Calculated properties

[r2SCAN] amorphous oxide with a metal composition of In:Ga:Zn = 4:2:3, O atom (bonded to 4 In; 4.00 Å from the defect) at an O vacancy holding two H (charge +2; as one H on metal and a hydroxyl; the missing O was bonded to 3 In and 1 Zn; nearest metals In at 2.0 Å, Zn at 2.1 Å, In at 2.3 Å, In at 2.7 Å and Ga at 3.1 Å) (remark: not checked against measurements; a learned potential made the glass; without the cell's charged background, about 0.2 eV higher per unit of positive charge; with the core hole its sign may differ): initial-state O 1s core-level binding energy shift relative to the O average in the defect-free film = -0.12 eV, initial-state O 1s core-level shift (CLS) from the same atom's binding energy in the pristine structure = 0.04 eV
[r2SCAN] amorphous InGaZnO4 of low density (4.75 g/cm³), O vacancy holding one H (charge -1; with two electrons trapped on metals) (remark: not checked against measurements; a learned potential made the glass; without the cell's charged background, about 0.2 eV higher per unit of positive charge; with the core hole its sign may differ; some sites may ionize in a larger cell; some sites aren't minima in HSE06; some sites include a lasting rearrangement of the glass; most sites are probably less stable than at charge +1): initial-state O 1s binding energy shift (averaged over O atoms within 4 Å of the defect, relative to the same atoms in the defect-free structure, mean of 24 sites) = -0.13 eV, initial-state O 1s BE shift (avg. over O within 4 Å of the defect vs. same atoms without it, min. of 24 sites) = -0.39 eV, maximum over 24 defect sites of the mean initial-state O 1s core-level binding-energy shift of O atoms within 4 Å of the defect, relative to the same atoms without the defect = 0.17 eV
[r2SCAN] amorphous oxide with a metal composition of In:Ga:Zn = 2:3:1, O atom (of a hydroxyl; neighbours Ga at 1.85 Å (which has 4 O), In at 2.21 Å (6 O); H at 1.000 Å; 1.0 Å from the defect) at interstitial H (charge +1; as a hydroxyl; nearest metals Ga at 2.4 Å, In at 2.6 Å, In at 2.9 Å, Zn at 3.0 Å and Ga at 3.1 Å) (remark: not checked against measurements; a learned potential made the glass; includes a lasting rearrangement of the glass; without the cell's charged background, about 0.2 eV higher per unit of positive charge; with the core hole its sign may differ): initial-state O 1s core-level binding energy shift relative to the O average in the defect-free film = 0.36 eV, initial-state O 1s core-level shift (CLS) from the same atom's binding energy in the pristine structure = 1.46 eV
[r2SCAN] amorphous In-Zn oxide (In:Zn = 1:3), O atom (bonded to 2 In and 2 Zn; 2.88 Å from the defect) at an O vacancy holding one H (charge +1; as H on metal; the missing O was bonded to 2 In and 2 Zn; nearest metals Zn at 1.8 Å, In at 2.2 Å, In at 2.4 Å, Zn at 2.6 Å and Zn at 3.0 Å) (remark: not checked against measurements; a learned potential made the glass; without the cell's charged background, about 0.2 eV higher per unit of positive charge; with the core hole its sign may differ): initial-state O 1s core-level binding energy shift relative to the O average in the defect-free film = 0.14 eV, initial-state O 1s core-level shift (CLS) from the same atom's binding energy in the pristine structure = 0.05 eV
[r2SCAN] amorphous In-Ga-Zn oxide (In:Ga:Zn = 2:2:1), O atom (bonded to 3 In and 1 Ga; 3.92 Å from the defect) at interstitial H (charge +1; as a hydroxyl; nearest metals Zn at 2.4 Å, Zn at 2.4 Å, In at 2.7 Å, In at 3.4 Å and Ga at 3.5 Å) (remark: not checked against measurements; a learned potential made the glass; without the cell's charged background, about 0.2 eV higher per unit of positive charge; with the core hole its sign may differ): initial-state O 1s core-level binding energy shift relative to the O average in the defect-free film = 0.14 eV, initial-state O 1s core-level shift (CLS) from the same atom's binding energy in the pristine structure = 0.13 eV
[r2SCAN] amorphous In-Ga-Zn oxide (In:Ga:Zn = 1:2:1), O atom (bonded to 3 In and 1 Zn; 3.37 Å from the defect) at an O vacancy (charge +2; the missing O was bonded to 2 In and 1 Ga; nearest metals In at 2.4 Å, Ga at 2.6 Å, Ga at 2.8 Å, In at 3.0 Å and Ga at 3.2 Å) (remark: not checked against measurements; a learned potential made the glass; without the cell's charged background, about 0.2 eV higher per unit of positive charge; with the core hole its sign may differ): initial-state O 1s core-level binding energy shift relative to the O average in the defect-free film = -0.28 eV, initial-state O 1s core-level shift (CLS) from the same atom's binding energy in the pristine structure = 0.07 eV
[r2SCAN] amorphous oxide with a metal composition of In:Ga:Zn = 1:1:4, O atom (bonded to 1 In and 3 Zn; 3.84 Å from the defect) at interstitial H (charge -1; as H on metal; nearest metals Zn at 1.7 Å, In at 1.8 Å, Zn at 2.6 Å, Ga at 3.2 Å and Zn at 3.2 Å) (remark: not checked against measurements; a learned potential made the glass; usually not the lowest form at this charge; without the cell's charged background, about 0.2 eV higher per unit of positive charge; with the core hole its sign may differ): initial-state O 1s core-level binding energy shift relative to the O average in the defect-free film = -0.12 eV, initial-state O 1s core-level shift (CLS) from the same atom's binding energy in the pristine structure = -0.46 eV
[r2SCAN] non-crystalline In-Ga oxide of metal composition In:Ga = 1:2, O atom (bonded to 3 Ga; 2.78 Å from the defect) at an O vacancy holding one H (charge +1; as H on metal; the missing O was bonded to 2 In and 2 Ga; nearest metals Ga at 1.8 Å, Ga at 2.2 Å, In at 2.3 Å, In at 2.7 Å and Ga at 3.5 Å) (remark: not checked against measurements; a learned potential made the glass; includes a lasting rearrangement of the glass; without the cell's charged background, about 0.2 eV higher per unit of positive charge; with the core hole its sign may differ): initial-state O 1s core-level binding energy shift relative to the O average in the defect-free film = -0.39 eV, initial-state O 1s core-level shift (CLS) from the same atom's binding energy in the pristine structure = 0.23 eV